At the r²SCAN+rVV10 level, diamond(111), with one H on each top C atom, after replacing 9.1 H per nm² by F (0.88 nm² cell) (remark: this method missed its lab check on level shifts) shows a valence-band maximum (VBM) of the upper half-slab on the absolute vacuum scale of -6.34 eV.

At the HSE06//r²SCAN+rVV10 level, Ge(111):Cl with one Cl on every top-layer Ge atom, plus 9.6 adsorbed Cl per nm² (1.25 nm² cell) (remark: a rebuilt layer, which a real surface needn't reach; r2SCAN+rVV10 missed its lab check on level shifts) shows a valence-band maximum (VBM) of the upper half-slab on the absolute vacuum scale of -6.83 eV and a lowest unoccupied eigenvalue of the upper half of the slab, aligned to the vacuum level of -5.51 eV.